First-principles data

ScGaO3 (R3c) by GGA-PBE -> m$_e$* 0.49 m_0
tetragonal Fe$_5$Co$_6$Pt$_2$Ni (#99), uniaxially strained by +1.5% along [110] by EAM (force field) -> average volume per atom 11.5 Å3/atom
trigonal CdHgZnTe$_3$ (#156) by PET-OMAD-S (machine-learned potential) -> compression modulus 42 GPa
Hg2STe (P3m1), -2% uniaxial strain along [0001] by GGA-PBEsol -> calculated band gap E$_g$ 0.00 eV